{"compound": "MgZrIr2", "space_group": "P4/mmm", "method": "r2SCAN", "formation energy per atom [eV per atom]": -0.80}
{"compound": "La2SeS2", "space_group": "Immm", "method": "r2SCAN+rVV10", "m*_DOS (electrons) [m₀]": 0.88, "CB effective density of states at 300 K [cm⁻³]": 2.1e+19, "spacing of the two lowest CBs [eV]": 0.86, "effective mass of holes [m₀]": 0.83, "hole density-of-states effective mass [m₀]": 1.8, "valence band effective density of states N_v at 300 K [cm⁻³]": 6e+19}
{"compound": "Ag₉Au₄Zn₁₁", "space_group": "#65", "method": "r2SCAN", "average partial charge on silver by Bader partitioning [e]": -0.18, "average partial charge on gold by Bader partitioning [e]": -0.65, "average partial charge on zinc by Bader partitioning [e]": 0.38}
{"compound": "Ba3Rh2In4", "space_group": "C2/m", "method": "r2SCAN", "σ_abs/V for a small spherical nanoparticle in water at λ = 400–700 nm [μm²/μm³]": 25, "σ_abs/V for a small spherical nanoparticle in water at λ = 700–1350 nm [μm²/μm³]": 6.8}
{"compound": "Ba₂RhZnN", "space_group": "#123", "method": "r2SCAN+rVV10", "electric field gradient V_zz at Zn [×10²¹ V/m²]": -3.88, "η of the EFG at Zn": 0.00, "magnitude of e²qQ/h at the Zn site [MHz]": 11.5, "highest NQR transition frequency for Zn [MHz]": 3.44, "electric field gradient V_zz at N [×10²¹ V/m²]": -3.99, "η of the EFG at N": 0.00}
{"compound": "SrPbCdCl6", "space_group": "P42nm", "method": "r2SCAN+rVV10", "volume per atom [Å³/atom]": 30.1}
{"compound": "Zn₂As₂O₇", "space_group": "#15", "method": "r2SCAN", "b-axis hole mass m_h,b [m₀]": 0.88, "hole effective mass m_h* at 15° to the [101] axis [m₀]": 1.4, "hole effective mass m_h* at 4° to the [101̄] axis [m₀]": 8.0}
{"compound": "ZnGa₂SeS₃", "space_group": "#1", "method": "r2SCAN", "m*_DOS (electrons) [m₀]": 0.23, "CB effective density of states at 300 K [cm⁻³]": 2.8e+18, "spacing of the two lowest CBs [eV]": 0.82, "effective mass of holes [m₀]": 0.79, "hole density-of-states effective mass [m₀]": 1.5, "valence band effective density of states N_v at 300 K [cm⁻³]": 4.7e+19}